Simulation summary

Calculations on the O–O complex (O_i–O_i) in HZO (HfZrO4) [Pc] (ferroelectric orthorhombic phase with alternating (001) planes of Hf and Zr, q = +1, S = 1/2, near-C1 symmetry) with r²SCAN on HSE06 geometries (remark: this charge is never the stable one) yield a spin population summed over all Hf atoms of -0.01 electrons, a spin population summed over all O atoms of 1.02 electrons and a spin population summed over all Zr atoms of -0.01 electrons.
Calculations on a N atom occupying an O lattice site in hafnia (HfO2) [Pca21] (q = +2, S = 1/2, 3-fold coordinated O site with a mean Hf–O distance of 2.10 Å, approximate C1 symmetry) with HSE06 (remark: the electron may be partly the host's own) yield a spin population summed over all Hf atoms of 0.01 electrons, a spin population summed over all N atoms of 0.76 electrons and a spin population summed over all O atoms of 0.23 electrons.